rev-vdW-DF2 run on bare Mo(110), band of the scissor of NH2 bonded to two Mo (2 modes per cell) at the reacting site after the step N2H4 → NH2* + NH2* (N2H4 dissociates at its N-N bond), 1.1 nm² cell (remark: such values missed their lab check in r2SCAN+rVV10; the product may have lower forms) finished: harmonic wavenumber (intensity-weighted mean) = 1487 cm-1
rev-vdW-DF2 run on α-cristobalite SiO₂(101) surface with 4.9 single silanol groups per nm², band of the torsion of OH bonded to Si (mixed with the antisymmetric Ru-C stretch of C bonded to O and Ru; one mode per cell) at the reacting site after the step Ru(chd)(CO)3 → Ru(chd)(CO)2* + CO (chd = 1,3-cyclohexadiene), simulation cell of 1.6 nm² (remark: such values missed their lab check in r2SCAN+rVV10; the product may have lower forms) finished: harmonic wavenumber = 522 cm-1
DFT (PBEsol) run on hydroxylated monoclinic HfO2(-111), with 2.3 terminal OH and 2.3 bridging OH per nm², band of the Hf-O stretch of OH bonded to two Hf (mixed with the bend of OH bonded to two Hf; the higher in wavenumber of 2 such; one mode per cell) at the reacting site before the step O-H* + O-Hf(OH)3* → (O)2Hf(OH)2* + H2O (earlier: HfCl4 binds at O-H and loses Cl as HCl, then H2O replaces the grafted group's Cl with OH, releasing HCl (three times)), 1.3 nm² cell (remark: such values missed their lab check in r2SCAN+rVV10; less sure, as it couples to atoms that were held) finished: harmonic wavenumber = 500 cm-1
r2SCAN+rVV10 run on bare Si(100), with buckled dimers (p(2×2)), gain peak (mostly the symmetric C-H stretch of CH3 bonded to N) in the infrared difference spectrum (after less before, reacting groups only, field normal to the surface, 20 cm-1 line width) of the step HfCp(NMe2)3 → Hf(C5H5)(NMe2)2* + NMe2*, 1.2 nm² cell (remark: the product may have lower forms) finished: harmonic wavenumber = 2942 cm-1
DFT (PBEsol) run on Si₀.₅Ge₀.₅(100) in which the dimer Si carries OH and the dimer Ge carries H, alternating sides along the row, band of the bend of GeH bonded to three Si (2 modes per cell) at the reacting site before the step O-H* + SiMe3(NMe2) → O-SiMe3* + HNMe2, simulation cell of 1.2 nm² (remark: one random arrangement of the alloy) finished: harmonic wavenumber (intensity-weighted mean) = 537 cm-1
RPBE run on h-BN [P63/mmc], B on N's site next to N on B's site, at the measured lattice, charge 0, C1 but nearly Cs symmetry, local vibrational mode: the only one, shared by the defect's B and N finished: harmonic wavenumber (96-site cell, one k-point) = 1651 cm-1
DFT (PBEsol) run on hydroxylated α-Al₂O₃(11̄02) slab bearing 4.1 terminal and 4.1 bridged OH per square nanometer of surface, band of the O-H stretch of hydrogen-bonded OH bonded to three Al (the higher in wavenumber of 2 such; one mode per cell) at the reacting site after the step O-H* + HfCl4 → O-HfCl3* + HCl, simulation cell of 1.2 nm² (remark: such values missed their lab check in r2SCAN+rVV10; the product may have lower forms) finished: harmonic wavenumber = 2188 cm-1
r2SCAN+rVV10 run on bare GaN(101̄0) surface, gain peak (mostly the symmetric C-H stretch of CH3 bonded to Si) in the infrared difference spectrum (after less before, reacting groups only, field normal to the surface, 20 cm-1 line width) of the step SiMe3(NMe2) → SiMe3* + NMe2*, simulation cell of 1.0 nm² (remark: the product may have lower forms) finished: harmonic wavenumber = 3014 cm-1